Calculated properties

Q: What does transition-state theory on optB88-vdW//r²SCAN+rVV10 give for the reaction O-H* + Hf(OtBu)4 → O-Hf(OtBu)3* + tBuOH (Hf(OtBu)4 = tetrakis(tert-butoxo)hafnium) at a full inhibitor layer of trimethoxy(propyl)silane (bound by Si(nPr)(OMe)3 + H* → SiC5H13O2* + CH4O; 2.5 per nm²), less one molecule per cell, on OH-terminated amorphous HfO2 (6.7 OH nm⁻²) (1.19 nm² cell, gas at 10 Pa) (remark: not checked against measurements; from a constrained structure, not a true saddle; one patch of a glass that a learned potential made; the top may be a constrained point on the way into the layer; with estimated vibrations)?
A: The log k_b (base 10, backward reaction, s⁻¹) at 250 °C is 8.8 and the log10 of the reactive sticking coefficient at 250 °C is -7.8.

Q: What does B2GP-PLYP-D3(BJ)//ωB97X-D3(BJ) give for the gas-phase reaction e + CCl3I → CCl3 + I⁺ + 2e (remark: this method's mean absolute error is over its lab check's limit)?
A: The E_th (thermochemical, 0 K) is 11.87 eV.

Q: What does r²SCAN+rVV10 give for the etch step *Zr + *OH + HI(g) → *Zr-I + H2O(g) (HI turning OH into H2O) on hydroxylated monoclinic ZrO2 (-111) slab, 4.5 bridging OH per nm² (1.33 nm² cell) (remark: not checked against measurements; no saddle was found; the barrier from the intact adsorbed state is unknown)?
A: The E_TS − E_IS is 0.00 eV and the largest cumulative energy rise from any state to a later one on the reaction and desorption pathway is 0.89 eV.

Q: What does transition-state theory on r²SCAN+rVV10 (no better than guessing on published processes) give for the initial uptake of MoOCl4 with no inhibitor on bare Mo(110) versus amorphous Al2O3 with 7.2 F per nm² (precursor at 10 Pa) (remark: this method missed its lab check on sticking probabilities; first steps on ideal surfaces, not a film's selectivity; one patch of a glass that a learned potential made; the limits are for a further step that takes 1 s or no time; the slab has a lower form; this approach missed its lab check on selectivity; uptake on Mo(110) may be too high)?
A: The lower limit of log10 of the uptake rate on Mo(110) over that on fluorinated Al2O3 (250 °C) is 0.1, the lower limit of log10 of the uptake rate on Mo(110) over that on fluorinated Al2O3 (400 °C) is 0.6, the lower limit of log10 of the uptake rate on Mo(110) over that on fluorinated Al2O3 (550 °C) is 1.4, the upper limit of log10 of the uptake rate on Mo(110) over that on fluorinated Al2O3 (250 °C) is 7.6, the upper limit of log10 of the uptake rate on Mo(110) over that on fluorinated Al2O3 (400 °C) is 10.1 and the upper limit of log10 of the uptake rate on Mo(110) over that on fluorinated Al2O3 (550 °C) is 11.6.

Task: estimate the rev-vdW-DF2 result for the band of the Si-H stretch of SiH bonded to two C and Si (2 modes per cell) at the reacting site before the step CH3(g) + H* → CH4(g) (at a surface Si atom) on H-covered 3C-SiC(001)-2×1 (1.5 nm² cell).
Answer: average length of the stretching bonds 1.497 Å

Q: What does r²SCAN-D4//ωB97X-D3(BJ) give for gaseous SiBr(NMe2)3 (name: bromotris(dimethylamino)silane) (remark: not checked against measurements; the ion is at best metastable; a dipole-bound anion wouldn't show in this basis)?
A: The EA_ad is -0.46 eV.

Q: What does ωB97X-D3(BJ) give for gaseous Zn(OH)(acac)⁻ (doublet, anion of: (acetylacetonato)(hydroxo)zinc)?
A: The zero-point energy E_ZP is 3.345 eV.

Q: What does TASK give for interstitial H near the interface of SiO2 on the polar faces of GaN (2.2 Å into the GaN from interface 2, the N face, (000-1), of GaN against SiO2, bonded to 1 N at charge +1, bonded to 3 Ga at charge -1) (remark: one site in one model; the same calculation in HSE06 missed its lab check)?
A: The disproportionation energy U_eff for 2 D^q → D^(q+1) + D^(q−1), q = 0 is -3.04 eV.

Task: estimate the LDA on r²SCAN+rVV10 geometries result for ferroelectric t-PbTiO3(001) (P4mm) between (001)-oriented copper plates with no voltage across them (17 cation planes thick, ending in PbO, fcc Cu strained to fit the film, abrupt single-domain model) (remark: the same calculation in HSE06 missed its lab check; the electrode is strained by up to 8.7%; a band edge is near the Fermi level in r2SCAN+rVV10, so carriers may spill into the film).
Answer: n-type Schottky barrier with polarisation pointing away from the interface 1.11 eV, n-type Schottky barrier with polarisation pointing towards the interface 0.06 eV, p-type Schottky barrier with polarisation pointing away from the interface 0.49 eV and Φ_p (P pointing toward the interface) 1.54 eV

Task: estimate the r²SCAN result for an O atom (bonded to 3 In and 1 Ga; 3.24 Å from the defect) at interstitial H (charge -1; as H on metal; nearest metals In at 1.8 Å, In at 2.1 Å, In at 2.9 Å, In at 2.9 Å and In at 3.2 Å) in amorphous In-Ga-Zn oxide (In:Ga:Zn = 10:1:1) (remark: not checked against measurements; a learned potential made the glass; usually not the lowest form at this charge; without the cell's charged background, about 0.2 eV higher per unit of positive charge; with the core hole its sign may differ).
Answer: O 1s XPS binding energy shift (initial-state approximation) referenced to the mean of all O sites in the defect-free film 0.51 eV and initial-state contribution to the O 1s binding energy shift, referenced to the same atom with no defect present -0.18 eV

Q: What does PBEsol on r²SCAN geometries give for Co on Ta's site in Ta (space group P42/mnm) (the lowest of the inequivalent sites) (remark: not checked against measurements)?
A: The E_sol(Co) vs. bulk Co is -0.40 eV.

Q: What does ωB97M-V//ωB97X-D3(BJ) give for the gas-phase dissociation ZnMeCl → ZnMe + Cl (remark: not checked against measurements)?
A: The BDE at 0 K is 4.70 eV.

Task: estimate the harmonic transition-state theory on optB88-vdW//rev-vdW-DF2 result for the reaction Mo(NH2)F* + H* → Mo(NH2)* + HF* on Mo/N-terminated β-Mo2N(001) (remark: the same calculation in rev-vdW-DF2 missed its lab check on barriers; the saddle is only one stage's, and another may be higher; DFT didn't follow the whole path).
Answer: log10(k_f/s⁻¹) at 200 °C, per site at unit coverages -11.9, log10(k_f/s⁻¹) at 300 °C, per site at unit coverages -7.3, log10(k_f/s⁻¹) at 400 °C, per site at unit coverages -4.1 and log₁₀(k_−1/s⁻¹), reverse step, per site with θ = 1 for each reacting adsorbate, T = 300 °C 12.3

Q: What does optB88-vdW//rev-vdW-DF2 give for (CH3)3CNH adsorbed on Hf/N-terminated HfN(100) (remark: the same calculation in rev-vdW-DF2 missed its lab check; the program warned about an electronic state)?
A: The formation energy E_f with respect to gaseous CH4, NH3 and H2 is 1.07 eV.

Task: estimate the PBE0-D3(BJ)/SMD//B3LYP-D4 result for the reaction of the F⁻ anion with the silicon nitride model compound Si(NH2)3-NHSiH3 to break the Si–N bond under aqueous conditions (3 further explicit waters, etchant at 1 mol/L, associative path) (remark: this method missed its lab check; ωB97M-V's Si-N barriers are far below those from measured etch rates).
Answer: overall free-energy barrier ΔG‡ (25 °C, largest climb from the reactants or any earlier minimum) 85.6 kJ/mol and log10 of the Eyring rate constant per bond (s⁻¹) at 25 °C and 1 M etchant -2.2

Task: estimate the CCSD(T)//ωB97X-D3(BJ) result for the gas-phase dissociation SnMeF → SnF + CH3 (remark: not checked against measurements).
Answer: BDE at 0 K 2.42 eV

Task: estimate the RPBE result for Al (space group Fm-3m) (under a constant hydrostatic tension of 2 GPa, in tension along [111], other stresses relaxed, stress and strain counted from the hydrostatic state) (remark: past the first instability in r2SCAN).
Answer: true stress at 32.5% tensile strain 8.15 GPa and true stress at 35% tensile strain 7.99 GPa

Q: What does r²SCAN-D4//ωB97X-D3(BJ) give for the gas-phase reaction e + TiCl3(OCH2CF3) → TiCl2(OCH2CF3) + Cl⁺ + 2e (remark: not checked against measurements)?
A: The E_th (thermochemical, 0 K) is 17.27 eV.

Task: estimate the rev-vdW-DF2//r²SCAN+rVV10 result for a rearranged form of bare β-Ga2O3(010), after adsorbing 10.2 HBr per nm² (1.37 nm² cell) (remark: a rebuilt layer, which a real surface needn't reach).
Answer: modification-induced vacuum level shift, measured against the potential deep inside the slab 0.12 eV

Q: What does ωB97M-V//ωB97X-D3(BJ) give for gaseous NiClBr (name: bromochloronickel) (remark: not a one-electron transition, so may not be a spectrum's first strong band)?
A: The energy of the relaxed anion relative to the anion at the neutral geometry is -0.06 eV.

Q: What does r²SCAN molecular dynamics give for one impact of a neutral 15 eV Ar atom on amorphous SiO2 with 1.4 free OH per nm² (incident along the normal, aimed at a point 0.1 Å from the middle of the widest gap between the top atoms, on a line that passes 0.78 Å from O 3.4 Å below the top and 1.48 Å from Si 3.7 Å below the top, slab at 0 K, depths below the host's highest atom, negative above it) (remark: the total energy wasn't well conserved; one trajectory, not a mean; a learned potential made the glass)?
A: The slab kinetic energy at 68.8 fs is 5.21 eV, the slab kinetic energy at 125.8 fs is 5.04 eV, the slab kinetic energy at 166.3 fs is 5.68 eV, the slab kinetic energy at 208.3 fs is 5.61 eV, the slab kinetic energy at 250.3 fs is 5.50 eV and the slab kinetic energy at 290.8 fs is 4.47 eV.

Q: What does B2GP-PLYP-D3(BJ)//ωB97X-D3(BJ) give for gaseous TiO(OH) (name: hydroxooxotitanium) (remark: not checked against measurements; a ground state's spin is unsure; not a one-electron transition, so may not be a spectrum's first strong band)?
A: The first VDE of the corresponding monoanion is 1.10 eV.

Q: What does r²SCAN give for an added Ge atom in a-Al2O3 (charge +1, mean over cells' lowest sites) (remark: this method missed its lab check; a learned potential made the glass)?
A: The first-neighbour distance of the Ge atom is 1.95 Å.

Q: What does RPBE//rev-vdW-DF2 give for Ru(dmpd) adsorbed on Ru(10-15) (dmpd: 2,4-dimethylpentadienyl) (remark: the same calculation in rev-vdW-DF2 missed its lab check)?
A: The formation energy referenced to solid Ru and gas-phase CH4 and H2 is 6.37 eV.